First-principles data

r²SCAN+rVV10 run on NdPd3H4 (Fm-3m) finished: formation energy = -0.41 eV/atom
r²SCAN+U run on Bi3O7W (P1, triclinic) finished: formation energy = -1.64 eV/atom